We ran RPBE//rev-vdW-DF2 on the reaction Mo(PhMe)* + O* → Mo(cyclo[C(CH2)CHCHCHCHCH])* + OH* on Mo(110) (remark: the barrier may be far too high, as the path may not begin at the reactant's lowest pose) and found that its activation energy relative to the separately adsorbed reactants is 1.91 eV.